| Compound | System | Theory | Remark | Result |
|---|---|---|---|---|
| free-standing SnO₂(110) thin film (rutile, P42/mnm, 6 cation layers) | 2×1 cell, bare, 2 Al and 1 V_O per 43 Å² cell with Al substituted for Sn, dopants in the outermost cation layer | r2SCAN+rVV10 | not checked against measurements | mean effective coordination number of Al 3.8; mean bond length of Al 1.835 Å; mean Bader charge of Al 2.48 e; shortest distance from Al to Al 2.72 Å; shortest distance from Al to O vacancy 2.40 Å; mean change in the bond vectors far from the dopants 0.01 Å |
| 6-cation-layer unsupported (101) slab of anatase TiO₂ (space group I41/amd) | 2×1, no adsorbates, 1 Al_Ti + 1 F_O / 39 Å², dopants in the outermost cation layer | r2SCAN+rVV10 | not checked against measurements | mean effective coordination number of Al 4.9; mean bond length of Al 1.845 Å; mean Bader charge of Al 2.52 e; mean number of cations bound to F 2; mean bond length of F 1.950 Å; mean Bader charge of F -0.81 e |